First-principles data

According to PET-OMat-S (machine-learned potential), HgSnSeTe (space group P3m1, #156) has a stiffness matrix element C44 of 8.03 GPa, a ν_H of 0.402, a polycrystalline longitudinal sound velocity of 2.338 km/s, a polycrystalline transverse sound velocity of 0.949 km/s and an elastic Debye temperature θ_D of 96.93 K.